Calculated properties

| Crystal | Symmetry | Case | Functional | Remark | Result |
|---|---|---|---|---|---|
| Cd5HgS3Se3 | Cm | +3% biaxial strain in the (001) plane, other dimensions held | Stillinger-Weber (force field) | - | strain-induced change in total energy 19.20 meV atom⁻¹; direction-averaged in-plane stress σip (positive for tension) 3.693 GPa |
| Al2AsP | P3m1 | +3% biaxial strain in the (10-10) plane | SevenNet-0 (machine-learned potential) | - | strain-induced change in total energy 16.92 meV atom⁻¹; direction-averaged in-plane stress σip (positive for tension) 4.025 GPa |
| GeSi5 | P3m1 | +1% uniaxial strain along [0001] | Tersoff (force field) | - | strain-induced change in total energy 1.045 meV atom⁻¹; uniaxial stress σ (positive in tension) 1.642 GPa |
| ordered AlSe0.75S0.25 | P3m1 | +1.6% biaxial strain in the (0001) plane | PBEsol+D3(BJ) | - | strain-induced change in total energy 4.287 meV atom⁻¹; direction-averaged in-plane stress σip (positive for tension) 1.811 GPa |
| In3GaS4 | - | sheet, -1% biaxial strain in its plane | SevenNet-0 (machine-learned potential) | - | strain-induced change in total energy 1.667 meV atom⁻¹; mean normal membrane stress (tension positive) -0.852 N/m |
| Ba2FeNbO6 | P4/mmm | +1.5% biaxial strain in the (001) plane, other dimensions held | MACE-MPA-0 (machine-learned potential) | - | strain-induced change in total energy 6.474 meV atom⁻¹; direction-averaged in-plane stress σip (positive for tension) 4.765 GPa |
| MoS2 | - | 2D sheet, +1.6% biaxial strain in its plane | REBO (force field) | - | strain-induced change in total energy 9.005 meV atom⁻¹; mean normal membrane stress (tension positive) 3.021 N/m |
| ordered Ge0.75Si0.25 | P-6m2 | -1% uniaxial strain along [0001] | DFT (LDA) | - | strain-induced change in total energy 1.170 meV atom⁻¹; uniaxial stress σ (positive in tension) -1.713 GPa |
| HfZr2TiO8 | Cmmm | -3% biaxial strain in the (001) plane | PET-MAD-S 1.6 (machine-learned potential) | - | strain-induced change in total energy 25.82 meV atom⁻¹; direction-averaged in-plane stress σip (positive for tension) -11.78 GPa |
| L21 LuAu2In | - | -3% biaxial strain in the (001) plane | SevenNet-l3i5 (machine-learned potential) | - | strain-induced change in total energy 7.604 meV atom⁻¹; direction-averaged in-plane stress σip (positive for tension) -1.808 GPa |
| ordered Mg0.5Zn0.5O | R3m | +2% biaxial strain in the (10-10) plane, other dimensions held | rigid-ion Morse (force field) | - | strain-induced change in total energy 8.587 meV atom⁻¹; direction-averaged in-plane stress σip (positive for tension) 5.534 GPa |
| ordered GaP0.2As0.8 | I-4 | +0.75% biaxial strain in the (001) plane | WC | - | strain-induced change in total energy 0.884 meV atom⁻¹; direction-averaged in-plane stress σip (positive for tension) 0.856 GPa |
| BaYCu2O5 | P4/mmm | -0.75% biaxial strain in the (001) plane | PET-OMAD-S (machine-learned potential) | - | strain-induced change in total energy 1.447 meV atom⁻¹; direction-averaged in-plane stress σip (positive for tension) -2.581 GPa |
| sinoite (Si2N2O) | - | +0.5% biaxial strain in the (001) plane | revPBE+D3(BJ) | - | strain-induced change in total energy 0.415 meV atom⁻¹; direction-averaged in-plane stress σip (positive for tension) 1.135 GPa |
| InGaN2 | Cm | +2.4% biaxial strain in the (010) plane | GFN1-xTB (tight binding) | - | strain-induced change in total energy 8.422 meV atom⁻¹; direction-averaged in-plane stress σip (positive for tension) 3.703 GPa |
| rhombohedral Bi2Se3 | - | -2% biaxial strain in the (0001) plane | PBE+D3(BJ) | - | strain-induced change in total energy 6.124 meV atom⁻¹; direction-averaged in-plane stress σip (positive for tension) -1.762 GPa |
| Mn2Ir4HgGe | R-3m | +3% biaxial strain in the (0001) plane, other dimensions held | PET-OMat-S (machine-learned potential) | - | strain-induced change in total energy 35.48 meV atom⁻¹; direction-averaged in-plane stress σip (positive for tension) 11.62 GPa |
| Au2PdIn | P4/mmm | -1% biaxial strain in the (001) plane | DFT-PBEsol | doubtful | strain-induced change in total energy 1.224 meV atom⁻¹ |
| TiMoCN | P3m1 | -0.5% uniaxial strain along [1-100] | CHGNet 0.3.0 (machine-learned potential) | - | strain-induced change in total energy 0.158 meV atom⁻¹; uniaxial stress σ (positive in tension) -0.974 GPa |
| La2Ti2O7 | Cmc21 | +1.5% shear strain between [001] and [100] | DFT-PBE | - | strain-induced change in total energy 0.900 meV atom⁻¹; shearing stress 1.535 GPa |
| hcp Cd | - | -4.5% biaxial strain in the (10-10) plane, other dimensions held | CHGNet 0.3.0 (machine-learned potential) | - | strain-induced change in total energy 27.90 meV atom⁻¹; direction-averaged in-plane stress σip (positive for tension) -5.355 GPa |
| Fe2Co2N | P4/mmm | -2.4% biaxial strain in the (001) plane | DFT-PBE | doubtful | strain-induced change in total energy 16.71 meV atom⁻¹ |
| Ag2PdO2 | Immm | +0.75% shear strain between [010] and [001] | PET-MAD-S 1.6 (machine-learned potential) | - | strain-induced change in total energy 0.029 meV atom⁻¹; shearing stress 0.078 GPa |
| antiperovskite Sr3SnO | - | -3% uniaxial strain along [110] | DFT-PBE | - | strain-induced change in total energy 7.119 meV atom⁻¹; uniaxial stress σ (positive in tension) -2.791 GPa |
| WRe7 | Pmmm | -1.5% uniaxial strain along [100] | SevenNet-0 (machine-learned potential) | - | strain-induced change in total energy 1.229 meV atom⁻¹; uniaxial stress σ (positive in tension) -1.787 GPa |
| La4PbSb2 | I-42d | +2.4% biaxial strain in the (001) plane, other dimensions held | SevenNet-0 (machine-learned potential) | - | strain-induced change in total energy 12.42 meV atom⁻¹; direction-averaged in-plane stress σip (positive for tension) 2.359 GPa |
| LaLuSi2O7 | C2 | +6.75% shear strain between [100] and [010] | DFT-PBEsol | - | strain-induced change in total energy 8.696 meV atom⁻¹; shearing stress 3.067 GPa |
| Si2CGe | P-4m2 | -2% biaxial strain in the (001) plane | DFT (LDA) | doubtful | strain-induced change in total energy 7.809 meV atom⁻¹ |
| high tridymite (SiO2) | - | +1.5% shear strain between [1-100] and [11-20] | DFT-PBEsol | - | strain-induced change in total energy 0.605 meV atom⁻¹; shearing stress 0.757 GPa |
| Bi4AsO4Br | C2/m | -3% uniaxial strain along [100] | DFT-PBE | - | strain-induced change in total energy 5.158 meV atom⁻¹; uniaxial stress σ (positive in tension) -2.680 GPa |
| NaYBi | I4/mmm | -1.5% biaxial strain in the (001) plane | MACE-MPA-0 (machine-learned potential) | - | strain-induced change in total energy 4.079 meV atom⁻¹; direction-averaged in-plane stress σip (positive for tension) -1.561 GPa |
| baddeleyite-type TaNO | - | -3.6% uniaxial strain along [001], other dimensions held | DFT-PBE | - | strain-induced change in total energy 21.57 meV atom⁻¹; uniaxial stress σ (positive in tension) -17.63 GPa |